Computed values

AgPb2HCl6 (P21/c)
functional: r2SCAN+rVV10
average Bader volume of Ag: 22.0 Å3
average Bader volume of Pb: 22.5 Å3
average Bader volume of H: 2.4 Å3
average Bader volume of Cl: 26.4 Å3

NiV(BO3)2 (P-1)
functional: r2SCAN+U shifted to the HSE06 gap
direct absorption edge (α = 1 μm⁻¹): 2.87 eV
calculated onset energy in excess of the band gap Eg: 0.02 eV
direct absorption edge (α = 10 μm⁻¹): 3.71 eV
α_dir(589 nm): 0.00 per μm
limiting efficiency of a 0.5-micrometre-thick solar cell based on the direct absorption spectrum: 4.8 %

CaYAgTe2Se (Cmcm)
functional: r2SCAN+rVV10 shifted to the HSE06 gap
index of refraction for a-polarized light (589 nm): 3.45
index of refraction along b at a wavelength of 589 nm: 3.53
c-axis refractive index at 589 nm: 3.14

Sc3Rh4As4 (Immm)
functional: DFT (r2SCAN)
11 component of the elastic stiffness tensor in Voigt notation: 240 GPa
12 component of the elastic stiffness tensor in Voigt notation: 110 GPa
13 component of the elastic stiffness tensor in Voigt notation: 110 GPa
22 component of the elastic stiffness tensor in Voigt notation: 274 GPa
23 component of the elastic stiffness tensor in Voigt notation: 97.1 GPa
33 component of the elastic stiffness tensor in Voigt notation: 279 GPa

Sc3V3Ru10B4 (Amm2)
functional: DFT (r2SCAN)
worst-axis resistivity scaling figure of merit ρ0 × λ: 31.8 ×10⁻¹⁶ Ω m²

V3Rh (Cmcm)
functional: DFT (r2SCAN)
reflectance (λ = 450 nm): 59 %
reflectance (λ = 550 nm): 62 %
reflectance (λ = 633 nm): 67 %
reflectance (λ = 650 nm): 67 %

Tl2CaMnBr6 (R-3)
functional: r2SCAN+U+rVV10 shifted to the HSE06 gap
ordinary refractive index at 589 nm: 2.07
c-axis refractive index at 589 nm: 2.03

La3RhAu2 (C2/m)
functional: DFT (r2SCAN)
plasma frequency ωp: 3.33 eV
square root of the mean-square Fermi velocity: 4.77 ×10⁵ m/s
ρλ: 22.3 ×10⁻¹⁶ Ω m²
smallest intraband plasma frequency: 3.25 eV
largest principal value of ωp: 3.46 eV
figure of merit ρλ along the optimal transport axis: 20.0 ×10⁻¹⁶ Ω m²

WMnPt2 (P4/mmm)
functional: DFT (r2SCAN)
unscreened Drude ħω_p: 4.43 eV
minimum unscreened plasma energy over polarizations: 3.30 eV
absorptance averaged over the solar spectrum in the opaque limit: 39 %
VLT (10 nm film): 16 %
width of the energy range where the principal components of Re ε differ in sign: 0.00 eV
mean ε2 over 800–2500 nm (interband only, no Drude term): 45

Pb2Cd3(SeO3)4I2 (P2/c)
functional: r2SCAN shifted to the HSE06 gap+SOC
static refractive index n(0): 2.06
electronic contribution to the dielectric constant: 4.23
n(589 nm): 2.14
long-wavelength birefringence: 0.129
refractive-index anisotropy at 589 nm: 0.150
Abbe no.: 16

BaAl4As2O12 (I4/m)
functional: DFT (r2SCAN)
n(As 4p) per atom summed over filled states: 1.2
centre of gravity of the occupied As 4p states with respect to the top of the valence band: -5.56 eV
n(O 2p) per atom summed over filled states: 5.1
centre of gravity of the occupied O 2p states with respect to the top of the valence band: -2.78 eV

ScNiAl4 (Cmcm)
functional: DFT (r2SCAN)
n(Sc 3d) per atom summed over filled states: 1.9
occupied Sc 3d band centre relative to EF: -2.05 eV
n(Ni 3d) per atom summed over filled states: 8.9
occupied Ni 3d band centre relative to EF: -2.68 eV
n(Al 3p) per atom summed over filled states: 2.3
occupied Al 3p band centre relative to EF: -3.73 eV